5-layer WS₂ with AbA CaC AcA CbC BcB stacking, registry given bottom first, anions in caps
functional: LDA
remark: not checked against measurements
ΔV (electrostatic potential averaged over atomic sites, layer 2 − layer 1, counted from the bottom): 90.1 mV
ΔV (electrostatic potential averaged over atomic sites, layer 3 − layer 2, counted from the bottom): 0.0 mV
ΔV (electrostatic potential averaged over atomic sites, layer 4 − layer 3, counted from the bottom): -78.1 mV
ΔV (electrostatic potential averaged over atomic sites, layer 5 − layer 4, counted from the bottom): -12.9 mV

MoTe₂ (H phase, 3 layers, stacking: AbA CaC AbA), registry given bottom first, anions in caps
functional: rev-vdW-DF2
remark: not checked against measurements
ΔV (electrostatic potential averaged over atomic sites, layer 2 − layer 1, counted from the bottom): 62.7 mV
ΔV (electrostatic potential averaged over atomic sites, layer 3 − layer 2, counted from the bottom): -62.7 mV

a 4-layer stack of InSe in AbbA CaaC AbbA BaaB stacking, sites lettered from the bottom, anions in capitals
functional: LDA
remark: not checked against measurements
ΔV (electrostatic potential averaged over atomic sites, layer 2 − layer 1, counted from the bottom): 37.0 mV
ΔV (electrostatic potential averaged over atomic sites, layer 3 − layer 2, counted from the bottom): -19.6 mV
ΔV (electrostatic potential averaged over atomic sites, layer 4 − layer 3, counted from the bottom): -19.3 mV

stack of α-In2Se3 (fourfold side down), α-In2Se3 (fourfold side down) and α-In2Se3 (fourfold side up) (bottom to top) in AbBcA CbBaC AcBbA stacking, registry given bottom first, anions in caps
functional: HSE06 on r²SCAN+rVV10 geometries
remark: not checked against measurements
ΔV (electrostatic potential averaged over atomic sites, layer 2 − layer 1, counted from the bottom): -1357.3 mV
ΔV (electrostatic potential averaged over atomic sites, layer 3 − layer 2, counted from the bottom): -14.1 mV

7L MoS₂ (AbA BcB CaC AbA BcB CaC AbA), registry given bottom first, anions in caps
functional: rev-vdW-DF2 with spin-orbit coupling
remark: not checked against measurements
ΔV (electrostatic potential averaged over atomic sites, layer 2 − layer 1, counted from the bottom): -53.0 mV
ΔV (electrostatic potential averaged over atomic sites, layer 3 − layer 2, counted from the bottom): -63.1 mV
ΔV (electrostatic potential averaged over atomic sites, layer 4 − layer 3, counted from the bottom): -63.1 mV
ΔV (electrostatic potential averaged over atomic sites, layer 5 − layer 4, counted from the bottom): -63.1 mV
ΔV (electrostatic potential averaged over atomic sites, layer 6 − layer 5, counted from the bottom): -63.3 mV
ΔV (electrostatic potential averaged over atomic sites, layer 7 − layer 6, counted from the bottom): -71.4 mV

5-layer stack of BN in Ab Bc Ca Bc Ca stacking, registry given bottom first, anions in caps
functional: rev-vdW-DF2
remark: not checked against measurements
ΔV (electrostatic potential averaged over atomic sites, layer 2 − layer 1, counted from the bottom): 163.1 mV
ΔV (electrostatic potential averaged over atomic sites, layer 3 − layer 2, counted from the bottom): 137.2 mV
ΔV (electrostatic potential averaged over atomic sites, layer 4 − layer 3, counted from the bottom): -131.8 mV
ΔV (electrostatic potential averaged over atomic sites, layer 5 − layer 4, counted from the bottom): 102.8 mV

4-layer stack of GaSe in AbbA BccB CaaC AbbA stacking, registry given bottom first, anions in caps
functional: optB86b-vdW
remark: not checked against measurements
ΔV (electrostatic potential averaged over atomic sites, layer 2 − layer 1, counted from the bottom): -12.6 mV
ΔV (electrostatic potential averaged over atomic sites, layer 3 − layer 2, counted from the bottom): -23.4 mV
ΔV (electrostatic potential averaged over atomic sites, layer 4 − layer 3, counted from the bottom): -35.0 mV

a 6-layer stack of WSe2 in AbA BcB CaC AbA BcB CaC stacking, sites lettered from the bottom, anions in capitals
functional: r²SCAN+rVV10
remark: not checked against measurements
ΔV (electrostatic potential averaged over atomic sites, layer 2 − layer 1, counted from the bottom): -40.6 mV
sheet density of electrons donated by layer 1 to layer 2 above: 1.35 ×10¹² cm⁻²
ΔV (electrostatic potential averaged over atomic sites, layer 3 − layer 2, counted from the bottom): -49.0 mV
sheet density of electrons donated by layer 2 to layer 3 above: 1.45 ×10¹² cm⁻²
ΔV (electrostatic potential averaged over atomic sites, layer 4 − layer 3, counted from the bottom): -49.3 mV
sheet density of electrons donated by layer 3 to layer 4 above: 1.46 ×10¹² cm⁻²

a 4-layer stack of WSi2N4 in AbBcBbA BcCaCcB CaAbAaC AbBcBbA stacking, sites lettered from the bottom, anions in capitals
functional: rev-vdW-DF2
remark: not checked against measurements
ΔV (electrostatic potential averaged over atomic sites, layer 2 − layer 1, counted from the bottom): 140.7 mV
ΔV (electrostatic potential averaged over atomic sites, layer 3 − layer 2, counted from the bottom): 139.9 mV
ΔV (electrostatic potential averaged over atomic sites, layer 4 − layer 3, counted from the bottom): 135.7 mV